{"formula": "low-density amorphous structure of InGaZnO4 at 5.53 grams per cubic centimetre", "case": "O atom (bonded to 4 In; 3.59 Å from the defect) at an O vacancy holding one H (charge +1; as H on metal; the missing O was bonded to 2 In and 1 Zn; nearest metals In at 2.1 Å, In at 2.1 Å, Zn at 2.7 Å, Zn at 3.6 Å and Zn at 3.6 Å)", "xc": "LAK on r2SCAN geometries", "remark": "such values missed their lab check; a learned potential made the glass", "¹⁷O quadrupole coupling constant (C_Q) [MHz]": 2.17}
{"formula": "amorphous In-Ga oxide (In:Ga = 2:1)", "case": "O atom (bonded to 2 In and 2 Ga at 1.94 to 2.22 Å), defect-free, quenched sample 1", "xc": "HSE06 on r2SCAN geometries", "remark": "such values missed their lab check; a learned potential made the glass", "¹⁷O quadrupole coupling constant (C_Q) [MHz]": -2.20}
{"formula": "In-Ga-Zn oxide (amorphous, 1:2:1 metal atomic ratio)", "case": "O atom (bonded to 2 Ga and 1 Zn; 2.97 Å from the defect) at interstitial H (charge -1; as H on metal; nearest metals Zn at 1.6 Å, In at 2.2 Å, Ga at 2.2 Å, Ga at 3.3 Å and Zn at 3.6 Å)", "xc": "HSE06 on r2SCAN geometries", "remark": "such values missed their lab check; a learned potential made the glass; usually not the lowest form at this charge; includes a lasting rearrangement of the glass", "¹⁷O quadrupole coupling constant (C_Q) [MHz]": 3.40}
{"formula": "a-Ga-Zn-O (cation ratio Ga:Zn = 1:1)", "case": "O atom (bonded to 1 Ga and 3 Zn; 4.00 Å from the defect) at an O vacancy (charge 0; the missing O was bonded to 2 Ga and 1 Zn; nearest metals Zn at 1.6 Å, Ga at 1.6 Å, Ga at 2.7 Å, Zn at 3.7 Å and Ga at 3.7 Å)", "xc": "LAK on r2SCAN geometries", "remark": "such values missed their lab check; a learned potential made the glass", "¹⁷O quadrupole coupling constant (C_Q) [MHz]": -4.40}
{"formula": "a-In-Zn-O (cation ratio In:Zn = 1:3)", "case": "O atom (bonded to 2 In and 2 Zn; 3.49 Å from the defect) at interstitial H (charge -1; as a hydroxyl; nearest metals Zn at 2.2 Å, Zn at 2.3 Å, In at 2.5 Å, In at 2.6 Å and In at 2.6 Å)", "xc": "HSE06 on r2SCAN geometries", "remark": "such values missed their lab check; a learned potential made the glass; it may ionize in a larger cell; metals trap two of the electrons, and in HSE06 such forms are almost never as stable as charge +1; includes a lasting rearrangement of the glass", "¹⁷O quadrupole coupling constant (C_Q) [MHz]": 2.96}
{"formula": "amorphous-phase In2O3", "case": "O atom (bonded to 3 In at 2.03 to 2.18 Å), quenched, defect-free, sample ID 2", "xc": "LAK on r2SCAN geometries", "remark": "such values missed their lab check; a learned potential made the glass", "¹⁷O quadrupole coupling constant (C_Q) [MHz]": 5.61}
{"formula": "In-Ga-Zn oxide (amorphous, 2:1:1 metal atomic ratio)", "case": "O atom (bonded to 2 In and 2 Zn; 3.82 Å from the defect) at interstitial H (charge +1; as a hydroxyl; nearest metals Zn at 2.2 Å, Ga at 2.4 Å, Zn at 2.4 Å, In at 2.6 Å and In at 2.8 Å)", "xc": "HSE06 on r2SCAN geometries", "remark": "such values missed their lab check; a learned potential made the glass", "¹⁷O quadrupole coupling constant (C_Q) [MHz]": 1.09}
{"formula": "a-In-Zn-O (cation ratio In:Zn = 2:1)", "case": "O atom (bonded to 2 In and 2 Zn; 2.80 Å from the defect) at an O vacancy (charge 0; the missing O was bonded to 2 In and 2 Zn; nearest metals In at 1.7 Å, Zn at 2.2 Å, In at 2.4 Å, Zn at 2.6 Å and Zn at 3.3 Å)", "xc": "r²SCAN", "remark": "such values missed their lab check; a learned potential made the glass", "¹⁷O quadrupole coupling constant (C_Q) [MHz]": -2.57, "ηQ": 0.49}
{"formula": "amorphous In-Zn oxide (In:Zn = 1:1)", "case": "O atom (bonded to 1 In and 3 Zn; 2.93 Å from the defect) at an O vacancy holding one H (charge +1; as H on metal; the missing O was bonded to 1 In and 3 Zn; nearest metals Zn at 1.9 Å, In at 1.9 Å, Zn at 2.1 Å, Zn at 2.6 Å and Zn at 3.3 Å)", "xc": "HSE06 on r2SCAN geometries", "remark": "such values missed their lab check; a learned potential made the glass", "¹⁷O quadrupole coupling constant (C_Q) [MHz]": 1.52}
{"formula": "In-Ga-Zn oxide (amorphous, 1:3:2 metal atomic ratio)", "case": "O atom (bonded to 2 Ga at 1.83 to 1.84 Å), quenched, defect-free, sample ID 3", "xc": "r2SCAN with semicore states", "remark": "such values missed their lab check; a learned potential made the glass", "¹⁷O quadrupole coupling constant (C_Q) [MHz]": 4.43}
{"formula": "In-Ga-Zn oxide (amorphous, 3:2:1 metal atomic ratio)", "case": "O atom (bonded to 2 In, 1 Ga and 2 Zn; to 2 In, 1 Ga and 1 Zn without the defect; 3.01 Å from the defect) at interstitial H (charge -1; as a hydroxyl; nearest metals Ga at 2.3 Å, Zn at 2.5 Å, Ga at 2.6 Å, In at 2.8 Å and In at 2.8 Å)", "xc": "LAK on r2SCAN geometries", "remark": "such values missed their lab check; a learned potential made the glass; metals trap two of the electrons, and in HSE06 such forms are almost never as stable as charge +1; includes a lasting rearrangement of the glass", "¹⁷O quadrupole coupling constant (C_Q) [MHz]": 3.30}
{"formula": "a-In-Ga-O (cation ratio In:Ga = 1:1)", "case": "O atom (bonded to 1 In and 2 Ga; 3.35 Å from the defect) at interstitial H (charge +1; as a hydroxyl; nearest metals In at 2.7 Å, In at 2.7 Å, In at 2.7 Å, Ga at 3.0 Å and In at 3.3 Å)", "xc": "LAK on r2SCAN geometries", "remark": "such values missed their lab check; a learned potential made the glass", "¹⁷O quadrupole coupling constant (C_Q) [MHz]": 4.43}
{"formula": "a-In-Ga-O (cation ratio In:Ga = 3:1)", "case": "O atom (bonded to 4 In at 2.07 to 2.21 Å), quenched, defect-free, sample ID 1", "xc": "r²SCAN", "remark": "such values missed their lab check; a learned potential made the glass", "¹⁷O quadrupole coupling constant (C_Q) [MHz]": 1.98, "ηQ": 0.54}
{"formula": "amorphous In-Ga-Zn oxide (In:Ga:Zn = 1:1:2)", "case": "O atom (of a hydroxyl; neighbours Ga at 1.88 Å (which has 4 O), Zn at 2.03 Å (3 O), In at 2.30 Å (6 O); H at 1.033 Å; 1.03 Å from the defect) at interstitial H (charge -1; as a hydroxyl; nearest metals Ga at 2.3 Å, Zn at 2.4 Å, Zn at 2.5 Å, Ga at 2.6 Å and In at 2.8 Å)", "xc": "r²SCAN", "remark": "such values missed their lab check; a learned potential made the glass; metals trap two of the electrons, and in HSE06 such forms are almost never as stable as charge +1; includes a lasting rearrangement of the glass", "¹⁷O quadrupole coupling constant (C_Q) [MHz]": -2.83, "ηQ": 0.25}
{"formula": "In-Ga-Zn oxide (amorphous, 1:3:6 metal atomic ratio)", "case": "O atom (bonded to 2 Ga and 1 Zn; to 2 Ga and 2 Zn without the defect; 3.04 Å from the defect) at an O vacancy (charge +2; the missing O was bonded to 1 In, 2 Ga and 1 Zn; nearest metals Zn at 2.3 Å, In at 2.6 Å, Ga at 2.8 Å, Ga at 2.9 Å and Ga at 3.1 Å)", "xc": "LAK on r2SCAN geometries", "remark": "such values missed their lab check; a learned potential made the glass; the sign means little, as η is near 1", "¹⁷O quadrupole coupling constant (C_Q) [MHz]": 4.18}
{"formula": "In-Ga-Zn oxide (amorphous, 4:2:3 metal atomic ratio)", "case": "O atom (bonded to 2 In and 2 Zn; 3.63 Å from the defect) at an O vacancy (charge +2; the missing O was bonded to 2 In, 1 Ga and 1 Zn; nearest metals Zn at 2.0 Å, In at 2.3 Å, In at 2.4 Å, Ga at 2.5 Å and Ga at 2.7 Å)", "xc": "r²SCAN", "remark": "such values missed their lab check; a learned potential made the glass; the sign means little, as η is near 1", "¹⁷O quadrupole coupling constant (C_Q) [MHz]": 2.93, "ηQ": 0.95}
{"formula": "amorphous In-Ga-Zn oxide (In:Ga:Zn = 1:1:4)", "case": "O atom (bonded to 3 Zn; to 1 In and 3 Zn without the defect; 1.59 Å from the defect) at interstitial H (charge -1; as a hydroxyl; nearest metals In at 2.5 Å, Zn at 2.7 Å, Zn at 2.7 Å, Zn at 2.7 Å and Zn at 2.7 Å)", "xc": "r²SCAN", "remark": "such values missed their lab check; a learned potential made the glass; metals trap two of the electrons, and in HSE06 such forms are almost never as stable as charge +1; includes a lasting rearrangement of the glass", "¹⁷O quadrupole coupling constant (C_Q) [MHz]": 2.84, "ηQ": 0.51}
{"formula": "amorphous In-Ga-Zn oxide (In:Ga:Zn = 2:3:1)", "case": "O atom (bonded to 2 In and 1 Zn; 3.75 Å from the defect) at interstitial H (charge -1; as a hydroxyl; nearest metals Ga at 2.5 Å, In at 2.5 Å, Ga at 2.6 Å, Ga at 3.0 Å and Ga at 3.0 Å)", "xc": "r²SCAN", "remark": "such values missed their lab check; a learned potential made the glass; it may ionize in a larger cell; metals trap two of the electrons, and in HSE06 such forms are almost never as stable as charge +1", "¹⁷O quadrupole coupling constant (C_Q) [MHz]": 3.25, "ηQ": 0.45}
{"formula": "amorphous In-Ga-Zn oxide (In:Ga:Zn = 3:1:2)", "case": "O atom (bonded to 2 Ga and 2 Zn at 1.87 to 2.14 Å), defect-free, quenched sample 5", "xc": "HSE06 on r2SCAN geometries", "remark": "such values missed their lab check; a learned potential made the glass", "¹⁷O quadrupole coupling constant (C_Q) [MHz]": 3.48}
{"formula": "In-Ga-Zn oxide (amorphous, 2:2:1 metal atomic ratio)", "case": "O atom (bonded to 1 In, 2 Ga and 1 Zn at 1.85 to 2.45 Å), quenched, defect-free, sample ID 3", "xc": "r²SCAN", "remark": "such values missed their lab check; a learned potential made the glass; the sign means little, as η is near 1", "¹⁷O quadrupole coupling constant (C_Q) [MHz]": -2.84, "ηQ": 0.92}
{"formula": "In-Ga-Zn oxide (amorphous, 2:1:2 metal atomic ratio)", "case": "O atom (bonded to 2 Ga and 2 Zn; 2.90 Å from the defect) at an O vacancy holding one H (charge +1; as H on metal; the missing O was bonded to 3 In and 1 Ga; nearest metals Ga at 1.8 Å, In at 2.4 Å, In at 2.5 Å, In at 2.5 Å and Ga at 3.6 Å)", "xc": "HSE06 on r2SCAN geometries", "remark": "such values missed their lab check; a learned potential made the glass", "¹⁷O quadrupole coupling constant (C_Q) [MHz]": 2.63}
{"formula": "amorphous In-Ga-Zn oxide (In:Ga:Zn = 5:1:3)", "case": "O atom (bonded to 3 In and 1 Zn at 2.08 to 2.15 Å), defect-free, quenched sample 4", "xc": "r2SCAN with semicore states", "remark": "such values missed their lab check; a learned potential made the glass", "¹⁷O quadrupole coupling constant (C_Q) [MHz]": 1.70}
{"formula": "amorphous Ga2O3", "case": "O atom (of a hydroxyl; neighbours Ga at 2.01 Å (which has 5 O), Ga at 2.07 Å (5 O); H at 0.974 Å; 0.97 Å from the defect) at interstitial H (charge +1; as a hydroxyl; nearest metals Ga at 2.5 Å, Ga at 2.6 Å, Ga at 2.6 Å, Ga at 3.2 Å and Ga at 3.3 Å)", "xc": "LAK on r2SCAN geometries", "remark": "such values missed their lab check; a learned potential made the glass", "¹⁷O quadrupole coupling constant (C_Q) [MHz]": -5.97, "ηQ": 0.20}
{"formula": "amorphous In-Zn oxide (In:Zn = 5:1)", "case": "O atom (bonded to 4 In; to 3 In without the defect; 2.52 Å from the defect) at interstitial H (charge -1; as H on metal; nearest metals In at 1.9 Å, In at 1.9 Å, In at 2.1 Å, In at 3.0 Å and In at 3.2 Å)", "xc": "HSE06 on r2SCAN geometries", "remark": "such values missed their lab check; a learned potential made the glass; usually not the lowest form at this charge", "¹⁷O quadrupole coupling constant (C_Q) [MHz]": 2.93}